Compound & Case & Method & Remark & Minimum segregation energy over all sites, relative to the most stable bulk Cu site (negative if bound) [eV] \\
\hline
Zn at the Σ11 (332) symmetric tilt boundary about [1-10] in fcc Cu & solute coverage 0.83 atoms/nm² & r2SCAN & this method missed its lab check & -0.13 \\